Simulation summary

Compound, Symmetry, System, Method, Remark, Result, lab value
K3YF6, P21/c, -, vdW-DF3-opt2, -, ΔEf -3.48 eV atom⁻¹, -
CsHoTe3Zn, Cmcm, using the r2SCAN-rVV10 relaxed structure, HSE06, 4f levels left out, theoretical Eg 2.07 eV, "band gap = 2.12 eV (orthorhombic, approximate)"